DFT results

Calculations on ordered RbLiZnTe0.5S1.5 (C2, No. 5) with PBEsol (remark: doubtful: it relaxed to a cell whose proportions differ from the given one's by over 8%) yield an electron effective mass of 0.23 mₑ.

With mBEEF, we obtain for a (10-10) thin film of Bi2Sn3PdSr3 (around 14 Å in thickness, indices relative to the ordered structure's axes) (remark: doubtful) a work function Φ of 3.1 eV.

With MS-B86bl, we obtain for the Va_B[0] defect (site 2 of 5) in LiB6C (Amm2, No. 38) (supercell size: 64 atoms) a total magnetic moment per cell of 1 Bohr magnetons and a maximum site-projected spin moment of 0.360 Bohr magnetons.

With HSE06, we obtain for Ru2NdGe2 (I4/mmm, No. 139) a density of states N(E) averaged over approximately EF ± 0.2 eV of 0.343 states/eV per atom.

With r2SCAN+rVV10, we obtain for Ni4PdSc5 (P4/mmm, No. 123) (remark: doubtful: it includes the strain energy of another functional's geometry) an enthalpy of formation of -0.6 eV per atom.

Calculations on the Ge_C defect in Si2CN4 (Aea2, No. 41) (1 out of 4) with LDA (remark: doubtful: it includes the strain energy of another functional's geometry) yield a substitution energy of 2.4 eV.

With HSE06, we obtain for a (10-10) film of ScPtSn (about 8 Å thick) a work function Φ of 4.8 eV.

With PET-OMAD-S+D3(BJ) (machine-learned potential), we obtain for BiScSb2S3Te3 (Pm, No. 6) a G_VRH of 23.57 GPa, an isotropic Young's modulus in the Voigt–Reuss–Hill (VRH) scheme of 59.10 GPa, a highest zone-center phonon frequency of the computed cell of 272.9 cm⁻¹, an excess enthalpy over a mechanical mixture of Pm Bi2Sb2S3Te3 and Pm Sc2Sb2S3Te3 of -3.108 meV atom⁻¹, a Poisson's ratio (Voigt–Reuss–Hill average) of 0.254 and an isotropic aggregate VP of 3.380 km s⁻¹.

Calculations on the Va_W[0] defect (next to 3 S and 3 Se) in W3NbS6Se2 (Imm2, No. 44) (relative to the pure elements, supercell of 24 atoms) with HSE06+D3(BJ) (remark: doubtful: it includes the strain energy of another functional's geometry) yield an energy of formation of 6.0 eV.

Calculations on the H_i[0] defect in RhYGe (Pnma, No. 62) (relative to the pure elements, supercell of 24 atoms) with PBEsol yield an energy of formation of -0.3 eV.

Calculations on C3Sn3Si2 (Cm, No. 8) with PET-MAD-S 1.6 (machine-learned potential) yield a volume per atom of 17 Å3/atom.

With PBEsol, we obtain for a (001) thin film of Ga4Ir2Sc3 (around 14 Å in thickness, indices relative to the ordered structure's axes) a work function Φ of 4.2 eV.

Calculations on the Pb_Ge[0] defect in a sheet of PbGe2Br6 (supercell size: 27 atoms) with HISS yield an electron affinity (EA) of 3.9 eV.

Calculations on the (1 1 0) Ir8Ti surface (I4/mmm, No. 139) (11.5 Å slab) with r2SCAN yield a surface energy of 2.9 J m-2.

With PBEsol, we obtain for the Ag_Pd defect in PdRaO3 (P6_3mc, No. 186) (1 out of 6) (remark: doubtful: the cell isn't fully relaxed) a total magnetic moment per cell of 1 Bohr magnetons and a maximum site-projected spin moment of 0.312 Bohr magnetons.

Calculations on the Nb_Ag[0] defect (site 2 of 3) in ordered Ag3Ta0.5Nb0.5S4 (P-4m2, No. 115) (supercell size: 32 atoms) with HISS (remark: doubtful) yield a calculated maximum gap around the Fermi energy of 1.611 eV.

Calculations on SrCaLa2Ag2Te6 (Pm) with r2SCAN yield an orientationally averaged effective hole mass (harmonic average) of 0.471 mₑ, a G_VRH of 19.58 GPa, an isotropic Young's modulus in the Voigt–Reuss–Hill (VRH) scheme of 50.15 GPa, an excess enthalpy over a mechanical mixture of P21/m CaLaAgTe3 and P21/m SrLaAgTe3 of 2.695 meV atom⁻¹, a Poisson's ratio (Voigt–Reuss–Hill average) of 0.280 and an isotropic aggregate VP of 3.319 km s⁻¹.

With r2SCAN, we obtain for the Va_Ga[0] defect (site 4 of 6) in AlGa3N3P (P3m1, No. 156) (supercell size: 48 atoms) a density of states N(E) averaged over approximately EF ± 0.4 eV of 0.165 states/eV per atom.

Calculations on ordered Cd0.75Zn0.25S0.75Te0.25 (P3m1, No. 156) with PET-OMAD-S+D3(BJ) (machine-learned potential) yield a G_VRH of 14.73 GPa, an isotropic Young's modulus in the Voigt–Reuss–Hill (VRH) scheme of 40.83 GPa, a second-order elastic constant C11 of 75.45 GPa, a second-order elastic constant C12 of 50.47 GPa, a second-order elastic constant C13 of 45.40 GPa and a second-order elastic constant C33 of 111.1 GPa.

With optB88-vdW, we obtain for In2PtPd (P4/mmm, No. 123) a density of states N(E) averaged over approximately EF ± 0.4 eV of 0.386 states/eV per atom and an excess enthalpy over a mechanical mixture of Pm-3m PdIn and Pm-3m PtIn of -7.046 meV atom⁻¹.

With mBEEF, we obtain for the H_i[0] defect in WNbTa2S8 (P-6m2, No. 187) (relative to the pure elements, supercell of 36 atoms) (remark: doubtful: it includes the strain energy of another functional's geometry) an energy of formation of -0.4 eV.

With PET-OMat-S (machine-learned potential), we obtain for the Zn_Al defect (site 3 of 8) in Al8MoTaTi2 (Pmm2, No. 25) (1 out of 16) a substitution energy of 0.3 eV.

With HSE06, we obtain for the (0 0 1) Al3V2 surface (P4_132, No. 213) (8.3 Å slab) a calculated energy gap of 0.0 eV.

With r2SCAN, we obtain for the Ga_Al defect (next to 9 Al and 3 Zn) in Al6Zn2Ag3 (R-3m, No. 166) (1 out of 24) an a of 2.894 Å, a c of 73.02 Å, a mean dopant–neighbour distance over the 12 closest atoms of 2.833 Å and a ΔV/V (per-atom volumes) of 0.063 %.

With r2SCAN+SOC, we obtain for the Ga_In defect in InVNbC (P-3m1, No. 164) (Ga doping level: 12.5%) a density of states N(E) averaged over approximately EF ± 0.4 eV of 0.549 states/eV per atom.

With HSE06, we obtain for the (1 0 0) TiWSiGe3 surface (C2, No. 5) (6.3 Å slab) (remark: doubtful: it includes the strain energy of another functional's geometry) a surface energy of 1.7 J m-2.

Calculations on As substituting for O (site 3 of 3) in In2Si2O7 (C2/m) (1 in 28) with LDA yield a total magnetic moment per cell of 1 Bohr magnetons and a maximum site-projected spin moment of 0.326 Bohr magnetons.

Calculations on the (11-20) ordered YTe0.5S0.5 surface (R3m, No. 160) (7.9 Å slab) with r2SCAN yield a ⟨dNN⟩ of 2.759 Å, a slab thickness d between the centres of the outermost atoms of 6.628 Å and a shortest interatomic contact of 2.624 Å.

Calculations on a (001) thin film of MnZrGe (thickness t ≈ 14 Å (ordered-cell indices), Hf substitution at the outermost Zr sites) with r2SCAN yield a density of states N(E) averaged over approximately EF ± 0.2 eV of 0.592 states/eV per atom, a spin polarization near EF of -9.87 % and a maximum site-projected spin moment of 2.675 Bohr magnetons.

Calculations on the (10-10) ZnZr6Sb2 surface (P-62m, No. 189) (13.2 Å slab) with HSE06 yield a work function Φ of 3.6 eV.

With rVV10, we obtain for Au2AgZn (P4/mmm) (remark: doubtful: it includes the strain energy of another functional's geometry) an enthalpy of formation of -0.1 eV per atom.

Calculations on SnAu2SrS4 (I222, No. 23) with PET-MAD-S 1.6 (machine-learned potential) yield an enthalpy of formation of -0.8 eV per atom.